First-principles data

| crystal | case | method | remark | net Bader charge of the oxygen atom in the ground state [e] | q$_{Bader}$(O) with the core hole (hole charge included) [e] |
|---|---|---|---|---|---|
| HfO$_2$ (amorphous, 6.7 surface OH per nm²) | surface O atom (bonded to 3 Hf; 3.9 Å below the adsorbate-free surface's top heavy atom) beside reacted SiMe2Cl2 (split into C2H6ClSi (on O) and Cl (on Hf)), coverage 0.84 × 10¹⁴ cm⁻² | r2SCAN on r2SCAN+rVV10 geometries | one small patch, and a learned potential made the glass; other products may be lower | -1.27 | -0.78 |